Calculated properties

formula; system; theory; work function [eV]
NiAu5; film, in (100) orientation,, ~13 Å slab cut parallel to {100} of the tetragonal parent structure, with Cu occupying the outermost Au sites; r²SCAN; 4.7